Calculated properties

When AlO(OH) (space group Pmn21) is calculated with r2SCAN, the formation energy is -2.47 eV/atom. In the lab, AlO(OH) (boehmite, Cmcm) shows a formation enthalpy of -985.3 kJ/mol (298 K).
We ran r2SCAN on Cs₃VF₈ (space group No. 186) and found that its m_h (∥ ab) is 6.8 m_0 and its hole eff. mass (c direction) is 6.3 m_0.
We ran r²SCAN+rVV10 on CsLa₂CuTeSe₃ (space group No. 63) and found that its formation energy is -1.75 eV/atom.
When WMo2Se2S4 (space group P-6m2) is calculated with r²SCAN+rVV10, the ⟨q_Bader⟩(W) is 1.14 e, the ⟨q_Bader⟩(Mo) is 1.33 e, the ⟨q_Bader⟩(Se) is -0.56 e and the ⟨q_Bader⟩(S) is -0.67 e.
When Cs₄Rb₃KBr₈ (space group No. 166) is calculated with r²SCAN+rVV10, the Br 4p PDOS per atom integrated over occupied states is 5.8 and the VBM-referenced center of mass of the occupied Br 4p partial DOS is -0.34 eV.
We ran r2SCAN on η-W₆Fe₆C and found that its CIELAB lightness L* is 81, its a* value is 0.00, its b* (CIELAB color) is 4 and its chroma in the CIE L*a*b* colour space is 4.
When Sc₅Co₂In₄ (space group No. 55) is calculated with r2SCAN, the maximum spin moment within an atomic sphere is 1.03 μB, the average spin splitting in the highest 1 eV of occupied states is 0.018 eV, the mean spin splitting ⟨ΔE_s⟩ of the empty bands (lowest 1 eV) is 0.016 eV, the maximum spin polarisation of the current is 7 % and the min E(other magnetic orders) − min E(altermagnetic orders) is 4.3 meV per magnetic atom.
When RbNaNpCl₆ (space group No. 163) is calculated with r²SCAN+rVV10 shifted to the HSE06 gap, the photon energy at which the direct absorption coefficient reaches 1 μm⁻¹ is 3.77 eV, the calculated absorption edge offset above E_g is 0.05 eV, the photon energy at which the direct absorption coefficient reaches 10 μm⁻¹ is 4.96 eV, the linear absorption coefficient (direct transitions, 589 nm) is 0.00 per μm and the η_max of an ideal 0.5 μm thick solar cell (direct transitions only) is 0.2 %.
We ran r2SCAN on CuAg₃Zn₁₂ (space group No. 123) and found that its B_0 is 102 GPa.
When RbHoO2 (space group R-3m) is calculated with r2SCAN, the ⟨q_Bader⟩(Rb) is 0.81 e, the ⟨q_Bader⟩(Ho) is 2.12 e and the ⟨q_Bader⟩(O) is -1.47 e.
When VMoFe₂ (space group No. 123) is calculated with r²SCAN + SOC, the MAE density is 0.34 MJ/m³, the magnetic anisotropy ΔE is 0.037 meV per magnetic atom, the magnetocrystalline anisotropy field μ₀H_A is 1.2 T, the κ (magnetic hardness) is 0.90, the upper limit of the energy product is 106 kJ/m³ and the spin part of the magnetisation is 0.73 T.
We ran r²SCAN+U on KFeB₄O₆F₃ (space group No. 14) and found that its average electron effective mass is 41.00 m_0.
We ran r2SCAN on AgZnGa₆ (space group No. 12) and found that its Ag 4d PDOS per atom integrated over occupied states is 9.7, its Ag 4d-band center vs. E_F (occupied states) is -5.58 eV, its Zn 3d PDOS per atom integrated over occupied states is 9.9, its Zn 3d-band center vs. E_F (occupied states) is -7.87 eV, its Ga 4s PDOS per atom integrated over occupied states is 1.3 and its Ga 4s-band center vs. E_F (occupied states) is -5.87 eV.
When C₁₆H₁₂Cl₄N₂ (space group No. 14) is calculated with r²SCAN+rVV10, the distance to the convex hull is 312 meV/atom, the energy of cohesion is 4.92 eV/atom and the calculated density is 1.61 g/cm3.
When Ca3CrN3 (space group Cmcm) is calculated with r2SCAN, the elastic constant C11 is 170 GPa, the elastic constant C12 is 58.4 GPa, the elastic constant C13 is 54.2 GPa, the elastic constant C22 is 168 GPa, the elastic constant C23 is 44.6 GPa and the elastic constant C33 is 189 GPa.
We ran r²SCAN+rVV10 on Cs2RbGe2Br7 (space group C2/m) and found that its distance to the convex hull is 22 meV/atom, its energy of cohesion is 3.08 eV/atom and its calculated density is 4.05 g/cm3.
When Ca₂RhPtZn (space group No. 44) is calculated with r2SCAN, the volume-normalized absorption cross section of a small nanosphere in water (400–700 nm) is 19 μm²/μm³ and the volume-normalized absorption cross section of a small nanosphere in water (700–1350 nm) is 7.6 μm²/μm³.
When Rh5In4Ga (space group P4/mmm) is calculated with r2SCAN, the elastic shear modulus is 68.2 GPa, the modulus of elasticity is 181 GPa, the Poisson ratio (ν) is 0.33, the calculated density is 10.9 g/cm3, the hydrostatic bulk modulus is 178 GPa and the universal anisotropy is 0.78.
We ran r²SCAN+U on V3P6O20 (space group C2221) and found that its distance to the convex hull is 29 meV/atom and its calculated density is 2.68 g/cm3.
We ran r2SCAN on CaZnSbF (space group No. 129) and found that its distance to the convex hull is 44 meV/atom, its energy of cohesion is 3.65 eV/atom, its calculated density is 5.13 g/cm3 and its SOC-corrected formation energy is -1.901 eV/atom.
We ran r²SCAN+rVV10 on CsBa2Br5 (space group P21/c) and found that its elastic constant C11 is 37.2 GPa, its elastic constant C12 is 18.7 GPa, its elastic constant C13 is 15.2 GPa, its elastic constant C22 is 34.6 GPa, its elastic constant C23 is 11.1 GPa and its elastic constant C33 is 25.6 GPa.
We ran r2SCAN on LaScNi2Si4 (space group Amm2) and found that its volume-normalized absorption cross section of a small nanosphere in water (400–700 nm) is 15 μm²/μm³ and its volume-normalized absorption cross section of a small nanosphere in water (700–1350 nm) is 6.8 μm²/μm³.
When Sc₄Pt₂AgGa (space group No. 166) is calculated with r2SCAN, the EFG V_zz (Ag) is -1.04 ×10²¹ V/m², the η of the EFG at Ag is 0.00, the EFG V_zz (Ga) is -0.31 ×10²¹ V/m², the η of the EFG at Ga is 0.00, the magnitude of the Ga quadrupole coupling constant is 1.27 MHz and the highest ν_NQR(Ga) is 0.633 MHz.
When ScMgZrCu (space group P4mm) is calculated with r2SCAN, the unscreened Drude plasma frequency ħω_p is 3.90 eV, the smallest principal Drude plasma energy ħω_p is 3.20 eV, the lowest plasmon frequency is 13.94 eV, the plasmonic FOM (−Re ε/Im ε) at 633 nm is 0.44, the solar absorptivity of the opaque material is 37 % and the fraction of daylight transmitted by a 10-nm-thick film is 25 %.
When LaNi₂ZnAl₄ (space group No. 71) is calculated with r2SCAN, the orbital-resolved DOS at E_F for La 5d (eV⁻¹ per La atom) is 0.46, the orbital-resolved DOS at E_F for La 4f (eV⁻¹ per La atom) is 0.078, the orbital-resolved DOS at E_F for Ni 3d (eV⁻¹ per Ni atom) is 0.36, the orbital-resolved DOS at E_F for Zn 3d (eV⁻¹ per Zn atom) is 0.012 and the orbital-resolved DOS at E_F for Al 3p (eV⁻¹ per Al atom) is 0.30.
When Ag₂Zn₂Ga₃ (space group No. 12) is calculated with r2SCAN, the mean atomic volume is 16.7 Å^3/atom.
When Ba₃Sc₂MoO₉ (space group No. 164) is calculated with r2SCAN, the average electron effective mass is 1.30 m_0.
We ran HSE06 on SrBi2ZrO6 (space group R3) and found that its calculated E_g^dir is 4.29 eV, its calculated E_g^SOC is 3.53 eV and its calculated minimum vertical band gap in the presence of SOC is 3.55 eV.
When La₂Rh₄Sn₃Sb (space group No. 115) is calculated with r2SCAN, the magnitude of the Sb quadrupole coupling constant is 173 MHz and the highest ν_NQR(Sb) is 51.9 MHz.
When Na₂Ti₆O₁₃ (space group No. 12) is calculated with HSE06, the calculated E_g^dir is 4.65 eV and the calculated E_g^SOC is 4.65 eV. Experimentally, it has a band gap of 3.5 eV (powder).
When MoZnAl₂ (space group No. 139) is calculated with r2SCAN, the electronic density of states at the Fermi level N(E_F) is 0.070 per eV per atom.
We ran r2SCAN on Sc3NiRh2Ga3 (space group P-62m) and found that its mean atomic volume is 16.2 Å^3/atom.